Calculated properties

magnesium metagermanate (Cm) by rigid-ion Morse (force field) => softest optical mode frequency at q = 0 (negative if unstable) 99.56 cm⁻¹
GaAlNAs (P3m1) by MACE-MPA-0 (machine-learned potential) => softest optical mode frequency at q = 0 (negative if unstable) 133.1 cm⁻¹
trigonal tellurium (P3121) by GGA-PBEsol => softest optical mode frequency at q = 0 (negative if unstable) 78.08 cm⁻¹
K2TaNbO6 (P4/mmm), +4.5% [100] uniaxial strain by GGA-PBEsol => softest optical mode frequency at q = 0 (negative if unstable) -344.0 cm⁻¹
AuCoSn8 (C222) by PET-OMat-S (machine-learned potential) => softest optical mode frequency at q = 0 (negative if unstable) 39.87 cm⁻¹
indium monotelluride, freestanding sheet by PET-MAD-S 1.6 (machine-learned potential) => softest optical mode frequency at q = 0 (negative if unstable) 28.07 cm⁻¹
niobium diselenide, freestanding sheet, +1.2% in-plane biaxial strain by GGA-PBE => softest optical mode frequency at q = 0 (negative if unstable) 120.2 cm⁻¹
zinc (P6/mmm) by GGA-PBE => softest optical mode frequency at q = 0 (negative if unstable) -41.43 cm⁻¹
CdZn3S3Se (P3m1), +3% biaxial strain in the (0001) plane by Stillinger-Weber (force field) => softest optical mode frequency at q = 0 (negative if unstable) 60.57 cm⁻¹
FeTaSe4, freestanding sheet by PET-MAD-S 1.6 (machine-learned potential) => softest optical mode frequency at q = 0 (negative if unstable) 63.71 cm⁻¹
AuIn2 (P-3m1) by GGA-PBEsol => softest optical mode frequency at q = 0 (negative if unstable) 65.86 cm⁻¹
4H-silicon by Tersoff (force field) => softest optical mode frequency at q = 0 (negative if unstable) 107.7 cm⁻¹